Computed values

formula	space group	system	functional	remark	¹⁷O C$_Q$ [MHz]	spin density integrated over the atom's Voronoi cell [electrons]
θ-Al2O3	C2/m	Hf on Al's site next to a vacancy of Al, charge +1, spin 3/2, on the Al site with 4 O at a mean 1.77 Å and the Al site with 4 O at a mean 1.77 Å, about Cs symmetry, nucleus: O with 1 Al at 1.81 Å and 1 Hf at 1.98 Å, 2.92 Å from the atom with the most spin	r²SCAN on HSE06 geometries	the ground state is unsure	-12.0	0.660